Simulation summary

formula; symmetry; system; method; remark; result
diamond cubic Si; Fd-3m; S on Si's site next to interstitial O, net spin 1 μB at charge +1 and 0 μB at charge 0, in a metastable form at charge 0; DD-r2SCAN; "from an extrapolated curve; such values missed their lab check"; "relaxation energy in charge state 0, from the equilibrium geometry of charge state +1 0.16 eV; S_HR in charge state 0, from the geometry of charge state +1 9.7"
hafnium zirconate; Pc, no. 7; Zn_Hf, net magnetization 0 μB (q = 0), 1 μB (q = -1); r2SCAN meta-GGA; "one charge is never the lowest (negative U); from an extrapolated curve; such values missed their lab check"; "relaxation energy in charge state 0, from the equilibrium geometry of charge state -1 1.63 eV; relaxation energy in charge state -1, from the equilibrium geometry of charge state 0 4.05 eV"
gallium(III) arsenide; -; (Sn_Ga–Va_Ga) defect complex, net magnetization 1 μB (q = -1), 0 μB (q = -2); HSE06 hybrid DFT; "from an extrapolated curve; such values missed their lab check"; "relaxation energy in charge state -1, from the equilibrium geometry of charge state -2 0.14 eV; S_HR in charge state -1, from the geometry of charge state -2 12"
zinc(II) oxide; -; (S_O–Va_O) defect complex, spin state with total moment 0 μB for defect charge +2 and 1 μB for defect charge +1, metastable form of the defect at charge +1; HSE06 hybrid DFT; "one charge is never the lowest (negative U); such values missed their lab check"; "relaxation energy in charge state +2, from the equilibrium geometry of charge state +1 1.26 eV; S_HR in charge state +2, from the geometry of charge state +1 80; effective phonon energy at charge +2, +2/+1 configuration coordinate 14 meV; effective phonon energy at charge +1, +2/+1 configuration coordinate 15 meV; emission FWHM at 0 K for hole capture in charge state +1 0.40 eV"
hexagonal lanthanum(III) oxide; P-3m1, no. 164; lanthanum-site vanadium, net magnetization 2 μB (q = 0), 3 μB (q = -1); DD-r2SCAN; such values missed their lab check; relaxation energy in charge state 0, from the equilibrium geometry of charge state -1 2.41 eV
bixbyite indium sesquioxide; -; Se_O, net magnetization 1 μB (q = +5), 0 μB (q = +4); HISS; "it has rearranged away from the named sites; one charge is never the lowest (negative U); an unsure charge correction; such values missed their lab check"; "relaxation energy in charge state +5, from the equilibrium geometry of charge state +4 1.06 eV; S_HR in charge state +5, from the geometry of charge state +4 43; effective phonon energy at charge +5, +5/+4 configuration coordinate 21 meV; relaxation energy in charge state +4, from the equilibrium geometry of charge state +5 1.13 eV; S_HR in charge state +4, from the geometry of charge state +5 48; effective phonon energy at charge +4, +5/+4 configuration coordinate 20 meV"
rutile TiO2; P42/mnm; vacancy of Ti, net spin 2 μB at charge 0 and 1 μB at charge -1; DD-r2SCAN; "one charge is never the lowest (negative U); depends on the cell's size; from an extrapolated curve; such values missed their lab check"; relaxation energy in charge state 0, from the equilibrium geometry of charge state -1 1.54 eV
4H-carborundum; -; (Mg_Si–Mg_Si) defect complex, Si h site and Si k site, spin polarization 2 μB at q=0, 3 μB at q=-1, metastable atomic arrangement at q=-1; HSE06 hybrid DFT; "the spin is unsure; may be a broken-symmetry spin state; such values missed their lab check"; "relaxation energy in charge state 0, from the equilibrium geometry of charge state -1 0.29 eV; S_HR in charge state 0, from the geometry of charge state -1 4.1; effective phonon energy at charge 0, 0/-1 configuration coordinate 59 meV; relaxation energy in charge state -1, from the equilibrium geometry of charge state 0 0.31 eV; S_HR in charge state -1, from the geometry of charge state 0 4.2; effective phonon energy at charge -1, 0/-1 configuration coordinate 63 meV"
α-aluminium oxide; -; F_O, net magnetization 0 μB (q = +1), 1 μB (q = 0); DD-r2SCAN; "one charge is never the lowest (negative U); such values missed their lab check"; "relaxation energy in charge state +1, from the equilibrium geometry of charge state 0 2.83 eV; S_HR in charge state +1, from the geometry of charge state 0 47; effective phonon energy at charge +1, +1/0 configuration coordinate 56 meV; effective phonon energy at charge 0, +1/0 configuration coordinate 53 meV; emission FWHM at 0 K for hole capture in charge state 0 0.93 eV"
indium gallium zinc oxide; P2/m, no. 10; (N_O–Va_Zn) defect complex, ordered cation arrangement, on O coordinated by 3 In and 1 Zn at 2.12 Å on average, and after one-electron capture on O coordinated by 2 Ga and 2 Zn at 1.99 Å on average, magnetization 0 μB in charge state +3, 1 μB in charge state +2; HSE06 hybrid DFT; "it has rearranged away from the named sites; the same atoms are lower as another defect; such values missed their lab check"; "relaxation energy in charge state +3, from the equilibrium geometry of charge state +2 1.44 eV; S_HR in charge state +3, from the geometry of charge state +2 42; effective phonon energy at charge +3, +3/+2 configuration coordinate 31 meV; effective phonon energy at charge +2, +3/+2 configuration coordinate 35 meV"
germanium; -; (In_Ge–In_Ge) defect complex, net magnetization 1 μB (q = -1), 0 μB (q = -2); DD-r2SCAN; "the pair isn't bound at some charges; such values missed their lab check"; "relaxation energy in charge state -1, from the equilibrium geometry of charge state -2 0.13 eV; S_HR in charge state -1, from the geometry of charge state -2 8.8; effective phonon energy at charge -1, -1/-2 configuration coordinate 15 meV; relaxation energy in charge state -2, from the equilibrium geometry of charge state -1 0.14 eV; S_HR in charge state -2, from the geometry of charge state -1 8.7; effective phonon energy at charge -2, -1/-2 configuration coordinate 16 meV"
zinc-blende SiGe; F-43m; C on Si's site next to a vacancy of Ge, an ordered alloy, net spin 0 μB at charge 0 and 1 μB at charge -1; HISS; "the same atoms are lower as another defect; the spin is unsure; may be a broken-symmetry spin state; such values missed their lab check"; "relaxation energy in charge state 0, from the equilibrium geometry of charge state -1 0.40 eV; S_HR in charge state 0, from the geometry of charge state -1 27; effective phonon energy at charge 0, 0/-1 configuration coordinate 15 meV; relaxation energy in charge state -1, from the equilibrium geometry of charge state 0 0.23 eV; S_HR in charge state -1, from the geometry of charge state 0 16; effective phonon energy at charge -1, 0/-1 configuration coordinate 15 meV"
baddeleyite-type hafnium dioxide; -; (Ti_Hf–Li_i) defect complex, net magnetization 0 μB (q = +1), 1 μB (q = 0); DD-r2SCAN; such values missed their lab check; "relaxation energy in charge state +1, from the equilibrium geometry of charge state 0 1.05 eV; S_HR in charge state +1, from the geometry of charge state 0 24; effective phonon energy at charge +1, +1/0 configuration coordinate 37 meV; relaxation energy in charge state 0, from the equilibrium geometry of charge state +1 1.17 eV; S_HR in charge state 0, from the geometry of charge state +1 28; effective phonon energy at charge 0, +1/0 configuration coordinate 36 meV"
zinc(II) selenide; -; Ge_Zn, net magnetization 1 μB (q = +1), 0 μB (q = 0); HISS; such values missed their lab check; "relaxation energy in charge state +1, from the equilibrium geometry of charge state 0 0.46 eV; S_HR in charge state +1, from the geometry of charge state 0 22; effective phonon energy at charge +1, +1/0 configuration coordinate 20 meV; relaxation energy in charge state 0, from the equilibrium geometry of charge state +1 0.51 eV; S_HR in charge state 0, from the geometry of charge state +1 25; effective phonon energy at charge 0, +1/0 configuration coordinate 20 meV"
aluminium nitride; -; Fe_Al, net magnetization 4 μB (q = +1), 5 μB (q = 0); r2SCAN meta-GGA; such values missed their lab check; "relaxation energy in charge state +1, from the equilibrium geometry of charge state 0 0.52 eV; S_HR in charge state +1, from the geometry of charge state 0 6.9; effective phonon energy at charge +1, +1/0 configuration coordinate 61 meV; relaxation energy in charge state 0, from the equilibrium geometry of charge state +1 0.63 eV; S_HR in charge state 0, from the geometry of charge state +1 8.2; effective phonon energy at charge 0, +1/0 configuration coordinate 67 meV"
beta-trisilicon tetranitride; -; (Al_Si–O_N) defect complex, N site surrounded by 3 Si atoms averaging 1.73 Å away, m_tot(q = -1) = 1 μB, m_tot(q = -2) = 0 μB; r2SCAN meta-GGA; "one charge is never the lowest (negative U); the pair isn't bound at some charges; such values missed their lab check"; "relaxation energy in charge state -1, from the equilibrium geometry of charge state -2 1.23 eV; S_HR in charge state -1, from the geometry of charge state -2 25; effective phonon energy at charge -1, -1/-2 configuration coordinate 44 meV; relaxation energy in charge state -2, from the equilibrium geometry of charge state -1 1.28 eV; S_HR in charge state -2, from the geometry of charge state -1 25; effective phonon energy at charge -2, -1/-2 configuration coordinate 47 meV"
gallium(III) nitride; -; (F_N–S_N) defect complex, net magnetization 1 μB (q = +2), 0 μB (q = +1); HISS; "one charge is never the lowest (negative U); the pair isn't bound at some charges; such values missed their lab check"; "relaxation energy in charge state +2, from the equilibrium geometry of charge state +1 1.15 eV; S_HR in charge state +2, from the geometry of charge state +1 47; effective phonon energy at charge +2, +2/+1 configuration coordinate 22 meV; relaxation energy in charge state +1, from the equilibrium geometry of charge state +2 1.25 eV; S_HR in charge state +1, from the geometry of charge state +2 38; effective phonon energy at charge +1, +2/+1 configuration coordinate 31 meV"
cubic diamond (carbon); -; (Be_C–Va_C) defect complex, net magnetization 1 μB (q = -1), 2 μB (q = -2); HISS; such values missed their lab check; "relaxation energy in charge state -1, from the equilibrium geometry of charge state -2 0.00 eV; S_HR in charge state -1, from the geometry of charge state -2 0.0039; effective phonon energy at charge -1, -1/-2 configuration coordinate 60 meV; relaxation energy in charge state -2, from the equilibrium geometry of charge state -1 0.39 eV; S_HR in charge state -2, from the geometry of charge state -1 4.9; effective phonon energy at charge -2, -1/-2 configuration coordinate 80 meV"
sinoite (disilicon dinitride oxide); -; silicon-site vanadium, net magnetization 0 μB (q = +1), 1 μB (q = 0); HSE06 hybrid DFT; such values missed their lab check; "relaxation energy in charge state +1, from the equilibrium geometry of charge state 0 0.89 eV; S_HR in charge state +1, from the geometry of charge state 0 14; effective phonon energy at charge +1, +1/0 configuration coordinate 55 meV; relaxation energy in charge state 0, from the equilibrium geometry of charge state +1 0.91 eV; S_HR in charge state 0, from the geometry of charge state +1 14; effective phonon energy at charge 0, +1/0 configuration coordinate 54 meV"
gallium(III) phosphide; -; Os_Ga, net magnetization 1 μB (q = 0), 2 μB (q = -1); r2SCAN meta-GGA; "the spin is unsure; such values missed their lab check"; "relaxation energy in charge state 0, from the equilibrium geometry of charge state -1 0.16 eV; S_HR in charge state 0, from the geometry of charge state -1 8.4; effective phonon energy at charge 0, 0/-1 configuration coordinate 17 meV; relaxation energy in charge state -1, from the equilibrium geometry of charge state 0 0.16 eV; S_HR in charge state -1, from the geometry of charge state 0 8.2; effective phonon energy at charge -1, 0/-1 configuration coordinate 17 meV"
rutile stannic oxide; P4_2/mnm, no. 136; N_O, spin state with total moment 1 μB for defect charge +4 and 2 μB for defect charge +3, metastable form of the defect at charge +3; r2SCAN meta-GGA; "it has rearranged away from the named sites; the same atoms are lower as another defect; one charge is never the lowest (negative U); such values missed their lab check"; "relaxation energy in charge state +4, from the equilibrium geometry of charge state +3 0.63 eV; S_HR in charge state +4, from the geometry of charge state +3 18; effective phonon energy at charge +4, +4/+3 configuration coordinate 24 meV; effective phonon energy at charge +3, +4/+3 configuration coordinate 14 meV; emission FWHM at 0 K for hole capture in charge state +3 0.45 eV"
rhombohedral perovskite lanthanum aluminum oxide; -; Va_O, net magnetization 0 μB (q = +2), 1 μB (q = +1); r2SCAN meta-GGA; such values missed their lab check; "relaxation energy in charge state +2, from the equilibrium geometry of charge state +1 1.15 eV; S_HR in charge state +2, from the geometry of charge state +1 30; effective phonon energy at charge +2, +2/+1 configuration coordinate 31 meV; relaxation energy in charge state +1, from the equilibrium geometry of charge state +2 1.16 eV; S_HR in charge state +1, from the geometry of charge state +2 30; effective phonon energy at charge +1, +2/+1 configuration coordinate 32 meV"
beta-gallia; C2/m, no. 12; (F_O–Va_Ga) defect complex, with the Ga site 4-coordinated by O (⟨d⟩ = 1.84 Å) and the O site 3-coordinated by Ga (⟨d⟩ = 1.91 Å), net spin moment 1 μ_B at q = -1, 0 μ_B at q = -2, q = -2 metastable; DD-r2SCAN; such values missed their lab check; "relaxation energy in charge state -1, from the equilibrium geometry of charge state -2 1.34 eV; S_HR in charge state -1, from the geometry of charge state -2 32; effective phonon energy at charge -1, -1/-2 configuration coordinate 37 meV; relaxation energy in charge state -2, from the equilibrium geometry of charge state -1 1.38 eV; S_HR in charge state -2, from the geometry of charge state -1 31; effective phonon energy at charge -2, -1/-2 configuration coordinate 40 meV"
GeAsSe; Pnna; interstitial Ru; r2SCAN+rVV10 with HSE06 band edges; a lower state may be missing; "reorganisation energy λ for electron capture by a centre of charge +1 0.30 eV; mean energy of the phonons coupled to electron capture by a center of charge +1 16 meV; classical barrier for nonradiative electron capture in the +1 charge state 1.00 eV; PL band width W(300 K) for electron capture by the +1 state 0.30 eV"
HfSiO4; I41/amd; Ge on Hf's site, net spin 0 μB at charge 0 and 1 μB at charge -1; DD-r2SCAN; "one charge is never the lowest (negative U); such values missed their lab check"; "relaxation energy in charge state 0, from the equilibrium geometry of charge state -1 1.63 eV; S_HR in charge state 0, from the geometry of charge state -1 43; effective phonon energy at charge 0, 0/-1 configuration coordinate 33 meV; relaxation energy in charge state -1, from the equilibrium geometry of charge state 0 1.94 eV; S_HR in charge state -1, from the geometry of charge state 0 54; effective phonon energy at charge -1, 0/-1 configuration coordinate 32 meV"
ZrSiO4; I41/amd; F on O's site, net spin 0 μB at charge +1 and 1 μB at charge 0; r2SCAN meta-GGA; "one charge is never the lowest (negative U); from an extrapolated curve; such values missed their lab check"; "relaxation energy in charge state 0, from the equilibrium geometry of charge state +1 0.61 eV; S_HR in charge state 0, from the geometry of charge state +1 13"